DFT results

We ran r2SCAN on cleavage on the (210) plane of strontium oxide (SrO) (#225) (separated between two adjacent mixed Sr–O layers, originally 1.15 Å apart) and found that its unrelaxed E_sep (opening δ = 1.4 Å) is 1.524 J m-2, its unrelaxed E_sep (opening δ = 1.9 Å) is 1.888 J m-2, its unrelaxed E_sep (opening δ = 2.6 Å) is 2.169 J m-2, its unrelaxed E_sep (opening δ = 3.6 Å) is 2.325 J m-2 and its unrelaxed cleavage energy at full separation is 2.386 J m-2.

We ran r2SCAN on cleavage on the (111) plane of hafnium nitride (HfN) (#225) (cleavage between adjacent N and Hf planes spaced 1.31 Å apart) (remark: r2SCAN probably overstates the clean faces' magnetism) and found that its unrelaxed E_sep (opening δ = 1.05 Å) is 4.662 J m-2, its unrelaxed E_sep (opening δ = 1.4 Å) is 6.224 J m-2, its unrelaxed E_sep (opening δ = 1.9 Å) is 7.697 J m-2, its unrelaxed E_sep (opening δ = 2.6 Å) is 8.579 J m-2, its unrelaxed E_sep (opening δ = 3.6 Å) is 8.991 J m-2 and its unrelaxed cleavage energy at full separation is 9.353 J m-2.

When cleavage through a sheet of Si on N sites in the (10-10) plane of AlN (P63mc) (wurtzite structure, 1.62 Si per nm² or 1 per 4 primitive cells of the plane, neutral cell, cut between atomic planes 1.79 Å apart, with Al and N outermost on both sides) is calculated with r2SCAN, the unrelaxed cleavage energy at full separation is 5.168 J m-2.

When cleavage on the (211) plane of cobalt aluminide (CoAl) (#221) (separated between two adjacent mixed Co–Al layers, originally 1.15 Å apart) is calculated with r2SCAN (remark: alternating moments, which are left out, would lower it), the unrelaxed E_sep (opening δ = 1.4 Å) is 4.278 J m-2, the unrelaxed E_sep (opening δ = 1.9 Å) is 5.110 J m-2, the unrelaxed E_sep (opening δ = 2.6 Å) is 5.671 J m-2, the unrelaxed E_sep (opening δ = 3.6 Å) is 5.950 J m-2 and the unrelaxed cleavage energy at full separation is 6.038 J m-2.

When cleavage through a sheet of Sn on Ru sites in the (0001) plane of ruthenium (Ru) (#194) (tin sheet concentration 3.95/nm², equivalent to 1 in every 4 primitive planar cells, neutral supercell, split at an interlayer distance of 2.13 Å) is calculated with r2SCAN (remark: r2SCAN probably overstates the clean faces' magnetism), the unrelaxed E_sep (opening δ = 0.25 Å) is 0.406 J m-2, the unrelaxed E_sep (opening δ = 0.45 Å) is 1.020 J m-2, the unrelaxed E_sep (opening δ = 0.49 Å) is 1.151 J m-2, the unrelaxed E_sep (opening δ = 0.65 Å) is 1.665 J m-2, the unrelaxed E_sep (opening δ = 0.9 Å) is 2.404 J m-2 and the unrelaxed E_sep (opening δ = 1.4 Å) is 3.485 J m-2.

We ran r2SCAN on cleavage through a sheet of interstitial H in the (-111) plane of hafnia (HfO2) (#14) (baddeleyite structure (a < b < c, β = 100°), 4.57 H per nm², i.e. 2 per primitive planar cell, neutral cell, fracture between layers 0.67 Å apart, O termination on both halves) and found that its unrelaxed E_sep (opening δ = 2.2 Å) is 2.899 J m-2 and its unrelaxed cleavage energy at full separation is 3.117 J m-2.

When cleavage through a sheet of Bi on Cu sites in the (111) plane of copper (Cu) (#225) (bismuth sheet concentration 6.03/nm², equivalent to 1 in every 3 primitive planar cells, neutral supercell, split at an interlayer distance of 2.06 Å) is calculated with r2SCAN (remark: the guests by themselves already part the crystal), the unrelaxed E_sep (opening δ = 0.25 Å) is 0.075 J m-2, the unrelaxed E_sep (opening δ = 0.45 Å) is 0.190 J m-2, the unrelaxed E_sep (opening δ = 0.59 Å) is 0.279 J m-2, the unrelaxed E_sep (opening δ = 0.65 Å) is 0.317 J m-2, the unrelaxed E_sep (opening δ = 0.9 Å) is 0.468 J m-2 and the unrelaxed E_sep (opening δ = 1.4 Å) is 0.702 J m-2.

We ran PBEsol on cleavage through a sheet of interstitial H in the (100) plane of iron (Fe) (#229) (hydrogen sheet concentration 3.22/nm², equivalent to 1 in every 4 primitive planar cells, neutral supercell, split at an interlayer distance of 1.39 Å) and found that its unrelaxed E_sep (opening δ = 0.25 Å) is 0.390 J m-2, its unrelaxed E_sep (opening δ = 0.45 Å) is 1.059 J m-2, its unrelaxed E_sep (opening δ = 0.6 Å) is 1.643 J m-2, its unrelaxed E_sep (opening δ = 0.65 Å) is 1.841 J m-2, its unrelaxed E_sep (opening δ = 0.9 Å) is 2.786 J m-2 and its unrelaxed E_sep (opening δ = 1.4 Å) is 4.162 J m-2.